Simulation summary

compound & symmetry & system & theory & remark & result & experimental value \\
\hline
intermetallic VPdPt & Fddd & - & r²SCAN & - & calculated E$_{gap}$ 0.00 eV & - \\
Ba$_{2}$La$_{2}$O$_{5}$ (barium lanthanum oxide) & P2$_{1}$/c & (001) in-plane biaxial strain of +1.5% & PBEsol & doubtful & electron effective mass m* 0.71 m₀ & - \\
MnO (manganese oxide) & R-3m & (0001) in-plane biaxial strain of -2.4% & PBEsol & - & highest phonon frequency at q = 0 for the cell used in the calculation 441.1 1/cm; maximum spin magnetic moment on a single atom 3.959 μ_B; strain energy 10.48 meV atom⁻¹ & unstrained MnO (NaCl type, rhombohedrally distorted, R-3m): ordered moment 4.7 μB (for Mn) \\
Y$_{2}$Sc$_{2}$InN$_{5}$ (yttrium scandium indium nitride) & C2/m & - & r²SCAN & - & formation enthalpy -1.64 eV atom⁻¹ & - \\